{"formula": "pyrochlore lutetium dititanate", "xc": "PBEsol", "min. optical phonon freq. at Γ (imag. as negative) [cm⁻¹]": -27.04, "mean electronic dielectric constant ε∞": 6.092, "directionally averaged long-wavelength refractive index": 2.468, "birefringence Δn (ne − no)": 0.000}
{"formula": "PbSn4Se5", "sg": "R-3m", "xc": "PET-OMat-S (machine-learned potential)", "min. optical phonon freq. at Γ (imag. as negative) [cm⁻¹]": -29.73}
{"formula": "Hf2V2CN3", "sg": "Pmm2", "xc": "PET-OMat-S (machine-learned potential)", "min. optical phonon freq. at Γ (imag. as negative) [cm⁻¹]": -116.0}
{"formula": "InAl2NP2", "sg": "P3m1", "case": "at 16 GPa", "xc": "r²SCAN", "min. optical phonon freq. at Γ (imag. as negative) [cm⁻¹]": 53.12, "mean phonon thermal conductivity κph at a temperature of 300 K [W/m-K]": 32.19, "300 K lattice thermal conductivity (LTC) transverse to the c axis [W/m-K]": 38.07, "lattice thermal conductivity κL along c at 300 K [W/m-K]": 20.41, "directionally averaged lattice thermal conductivity at 300 K without isotope scattering [W/m-K]": 32.24}
{"formula": "Ca3NF3", "sg": "Pm-3m", "xc": "PBEsol", "min. optical phonon freq. at Γ (imag. as negative) [cm⁻¹]": 138.9, "mean electronic dielectric constant ε∞": 3.442, "mean phonon thermal conductivity κph at a temperature of 300 K [W/m-K]": 11.71, "directionally averaged lattice thermal conductivity at 300 K without isotope scattering [W/m-K]": 11.79, "directionally averaged long-wavelength refractive index": 1.855, "birefringence Δn (ne − no)": 0.000}
{"formula": "Ag7Sn", "sg": "Fm-3m", "case": "+1% biaxial strain in the (111) plane", "xc": "PBEsol", "min. optical phonon freq. at Γ (imag. as negative) [cm⁻¹]": 62.98}
{"formula": "Zr2TiNbN4", "sg": "P3m1", "xc": "PBEsol", "min. optical phonon freq. at Γ (imag. as negative) [cm⁻¹]": 111.9, "basal-plane ρe-ph at 300 K [μΩ·cm]": 77.53, "phonon resistivity ρph parallel to c at T = 300 K [μΩ·cm]": 13.59, "λ": 0.452, "conduction-electron mean free path at 300 K [nm]": 4.737}
{"formula": "β-Al2TiO5", "sg": "Cmcm", "case": "+2% uniaxial strain along [001], other dimensions held", "xc": "r²SCAN", "min. optical phonon freq. at Γ (imag. as negative) [cm⁻¹]": 137.7, "mean electronic dielectric constant ε∞": 3.859, "directionally averaged long-wavelength refractive index": 1.964, "experimental value": "unstrained Al2TiO5 (Cmcm): refractive index 2.06 (at 589 nm, greatest principal value)"}
{"formula": "zinc-blende beryllium selenide", "sg": "F-43m", "case": "biaxially strained by -2.4% in the (111) plane", "xc": "GFN1-xTB (tight binding)", "min. optical phonon freq. at Γ (imag. as negative) [cm⁻¹]": 569.9}
{"formula": "chalcopyrite cadmium tin diarsenide", "sg": "I-42d", "case": "biaxially strained by -1% in the (100) plane", "xc": "PET-OMat-S (machine-learned potential)", "min. optical phonon freq. at Γ (imag. as negative) [cm⁻¹]": 34.33}
{"formula": "CaCuSn", "sg": "P4/nmm", "xc": "HSE06", "min. optical phonon freq. at Γ (imag. as negative) [cm⁻¹]": 53.74}
{"formula": "cubic monocalcium silicate perovskite", "sg": "Pm-3m", "case": "+2% axial strain in the [001] direction", "xc": "r²SCAN", "min. optical phonon freq. at Γ (imag. as negative) [cm⁻¹]": 213.7, "mean electronic dielectric constant ε∞": 3.553, "directionally averaged long-wavelength refractive index": 1.885, "birefringence Δn (ne − no)": 0.009, "experimental value": "unstrained CaSiO3 (wollastonite, P-1): refractive index 1.63 (at 589 nm, single value); unstrained CaSiO3 (wollastonite, triclinic, P-1): size of the birefringence 0.014 (at 589 nm, natural mineral)"}
{"formula": "Y3GaN", "sg": "Pm-3m", "xc": "PBEsol", "min. optical phonon freq. at Γ (imag. as negative) [cm⁻¹]": 108.1, "λ": 0.227, "conduction-electron mean free path at 300 K [nm]": 9.364}
{"formula": "BaZn3Al", "sg": "I4mm", "xc": "PBEsol", "min. optical phonon freq. at Γ (imag. as negative) [cm⁻¹]": 56.31}
{"formula": "silver indium ditelluride", "sg": "I-42m", "case": "biaxially strained by -0.5% in the (110) plane", "xc": "r²SCAN", "min. optical phonon freq. at Γ (imag. as negative) [cm⁻¹]": 32.71, "mean electronic dielectric constant ε∞": 7.777, "directionally averaged long-wavelength refractive index": 2.789, "experimental value": "unstrained AgInTe2 (I-42d): electronic permittivity 6.48 (300 K, E perpendicular to [111]); unstrained AgInTe2 (chalcopyrite, I-42d): refractive index 3.4"}
{"formula": "NiCu2", "sg": "C2/m", "xc": "PBEsol", "min. optical phonon freq. at Γ (imag. as negative) [cm⁻¹]": 159.0}
{"formula": "Hf4CuGa", "sg": "I422", "case": "constrained to the Ta4CuGa lattice", "xc": "MACE-MPA-0 (machine-learned potential)", "min. optical phonon freq. at Γ (imag. as negative) [cm⁻¹]": 99.69}
{"formula": "Rh5Ge3", "sg": "Cmmm", "xc": "PET-OMat-S (machine-learned potential)", "min. optical phonon freq. at Γ (imag. as negative) [cm⁻¹]": -65.12}
{"formula": "2H-copper aluminum dioxide", "case": "(10-10) plane strained biaxially by +1.6%, remaining dimensions unchanged", "xc": "rigid-ion Morse (force field)", "min. optical phonon freq. at Γ (imag. as negative) [cm⁻¹]": -40.26}
{"formula": "CsKLiP", "sg": "R3m", "xc": "PET-OMat-S (machine-learned potential)", "min. optical phonon freq. at Γ (imag. as negative) [cm⁻¹]": 66.34}
{"formula": "Rb2CaThO4", "sg": "P2/m", "case": "biaxially strained by +2.4% in the (010) plane", "xc": "PBEsol", "min. optical phonon freq. at Γ (imag. as negative) [cm⁻¹]": 36.93, "mean electronic dielectric constant ε∞": 3.584, "directionally averaged long-wavelength refractive index": 1.893}
{"formula": "TaNbW2C3", "sg": "R3m", "xc": "PBEsol", "min. optical phonon freq. at Γ (imag. as negative) [cm⁻¹]": 68.49, "basal-plane ρe-ph at 300 K [μΩ·cm]": 34.97, "phonon resistivity ρph parallel to c at T = 300 K [μΩ·cm]": 58.44, "λ": 0.743, "conduction-electron mean free path at 300 K [nm]": 3.066}
{"formula": "MgCoGe", "sg": "P4/nmm", "case": "biaxially strained by +1.5% in the (001) plane", "xc": "PBEsol", "min. optical phonon freq. at Γ (imag. as negative) [cm⁻¹]": 140.2}
{"formula": "CsRbH2Te2", "sg": "Pm", "xc": "r²SCAN", "min. optical phonon freq. at Γ (imag. as negative) [cm⁻¹]": 19.79, "mean electronic dielectric constant ε∞": 3.117, "directionally averaged long-wavelength refractive index": 1.766}